DFT results

| crystal | space group | system | method | remark | result |
|---|---|---|---|---|---|
| Au3Cu | I4/mmm | (100) surface, 7.9 Å film | PBEsol | - | DOS within ~0.2 eV of E<sub>F</sub> 0.321 states/eV per atom |
| rhombohedral KNbO<sub>3</sub> | R3m | Eu<sub>K</sub> defect, 1 in every 9 substituted | r²SCAN | doubtful: it includes the strain energy of another functional's geometry | ΔE<sub>sub</sub> -2.42 eV |
| Cd<sub>2</sub>MnNbO<sub>6</sub> | C2 | - | HSE06 | not the ground state | E<sub>f</sub> -1.87 eV atom⁻¹ |
| GaAl<sub>3</sub>BAs<sub>5</sub>(100) slab | Imm2 | 7.7 Å thick | HSEsol | doubtful: it includes the strain energy of another functional's geometry | surface energy per unit area 0.82 J/m2 |